Computed values

Crystal	Space group	System	Theory	Remark	Result
SrSe	Fm-3m	neutral selenium monovacancy, 32-atom cell	PBE0	doubtful	net spin magnetic moment per cell 0.000 μ_B
W4S5Te3	P3m1	substitutional tantalum on the tungsten site (site 4 of 4), 1 in 12	PBE+D3(BJ)	-	calculated energy gap between occupied and unoccupied states 0.000 eV
Ge3Sc2Se3Te3	P-1	As substituting for Se (6-fold site), 1 in 9	DFT (LDA)	-	energy of substitution 0.7 eV
Nb5CN4	I4/m	(001)-oriented surface, 6.6 Å film	DFT-PBE	-	density of states N(E) averaged over approximately EF ± 0.2 eV 0.636 states/eV per atom